elemental iron [Fm-3m], +0.5% [111] uniaxial strain
functional: EAM (force field)
E_strained − E_unstrained: 0.023 meV per atom
uniaxial stress σ (positive in tension): 0.132 GPa

Cr3Si-type trimolybdenum silicide, -3% [001] uniaxial strain
functional: r2SCAN
E_strained − E_unstrained: 19.75 meV per atom
uniaxial stress σ (positive in tension): -14.77 GPa

Sr2Au10AlGa [P-4m2], -1% uniaxial strain along [001]
functional: PBEsol
remark: doubtful
E_strained − E_unstrained: 0.960 meV per atom

Sn4Si3 [R3m], (0001) biaxial strain, ε = +1%
functional: PET-OMat-S (machine-learned potential)
E_strained − E_unstrained: 1.696 meV per atom
mean in-plane normal stress in the tension-positive convention: 0.943 GPa

stannic sulfide [Fd-3m], applied [001]–[110] shear of +3.6%
functional: MACE-MPA-0 (machine-learned potential)
E_strained − E_unstrained: 3.275 meV per atom
σ_shear: 1.224 GPa

Fe2Pd2Ni5 [C2/m], (010) biaxial strain, ε = +3%
functional: SevenNet-l3i5 (machine-learned potential)
E_strained − E_unstrained: 9.739 meV per atom
mean in-plane normal stress in the tension-positive convention: 3.889 GPa

Mn2CoAl3 [P4/mmm], +3% biaxial strain in the (001) plane, other dimensions held
functional: PET-OMat-S (machine-learned potential)
E_strained − E_unstrained: 24.47 meV per atom
mean in-plane normal stress in the tension-positive convention: 9.282 GPa

KNa2YCl6 [R3], (0001) biaxial strain, ε = -3%
functional: MACE-MPA-0 (machine-learned potential)
E_strained − E_unstrained: 4.947 meV per atom
mean in-plane normal stress in the tension-positive convention: -0.909 GPa

HgGa4As4S [R3m], +1.2% biaxial strain in the (10-10) plane
functional: PBEsol
E_strained − E_unstrained: 2.621 meV per atom
mean in-plane normal stress in the tension-positive convention: 1.580 GPa

WMo2Se6 [P-6m2], (0001) biaxial strain, ε = +3%
functional: PET-OMAD-S+D3(BJ) (machine-learned potential)
E_strained − E_unstrained: 24.02 meV per atom
mean in-plane normal stress in the tension-positive convention: 6.341 GPa

TaTiMoPd [P4mm], applied [100]–[001] shear of +4.5%
functional: EAM (force field)
E_strained − E_unstrained: 9.822 meV per atom
σ_shear: 4.122 GPa

RbYbSe2 [R-3m], +1% biaxial strain in the (0001) plane
functional: MACE-MPA-0 (machine-learned potential)
remark: doubtful: it relaxed to a cell whose proportions differ from the given one's by over 8%
E_strained − E_unstrained: 0.753 meV per atom
mean in-plane normal stress in the tension-positive convention: 0.367 GPa